DFT results

r²SCAN run on Ag2HfO3(11-20) slab (space group R3c, No. 161) finished: ionization energy = 5.8 eV
r²SCAN run on MgZnB24C4(100) slab (space group Imm2, No. 44) finished: ionization energy = 4.5 eV
r²SCAN run on SrCdSn2O6(0001) slab (space group R-3, No. 148) finished: ionization energy = 6.5 eV
r2SCAN+rVV10 run on P2S3 (space group P21/c), (010) surface finished: ionization energy = 6.2 eV
r2SCAN+rVV10 run on MgBe4S5(10-2) slab (space group P21, No. 4) finished: ionization energy = 7.0 eV
r²SCAN run on CuGa2AsSe2(001) slab (space group I-4m2, No. 119) finished: ionization energy = 4.9 eV
r²SCAN run on K4ZnSeS2 (space group P-1), (001) surface finished: ionization energy = 3.5 eV
r²SCAN run on La5Si3O13 (space group P63/m), (10-10) surface finished: ionization energy = 4.1 eV
r²SCAN run on In3Ga3As2P4(106) slab (space group I-42d, No. 122) finished: ionization energy = 5.3 eV
r2SCAN+rVV10 run on K2MnV2O7 (space group P42/mnm), (001) surface finished: ionization energy = 3.0 eV
r²SCAN run on LaGaSnO5(100) slab (space group Pbam, No. 55) finished: ionization energy = 6.2 eV
r2SCAN+U run on vanadium(II) oxide (VO) (space group Pmmn, No. 59), (010) slab finished: ionization energy = 2.1 eV